Task: estimate the RPBE at r2SCAN's lattice result for the (C$_{As}$–Si$_{Al}$) defect complex in aluminum arsenide (AlAs) (defect charge 0, point group C3v) (remark: further local modes may be missing).
Answer: bond length r(C–Si) at the defect centre (64-site cell, one-point Brillouin-zone sampling) 1.917 Å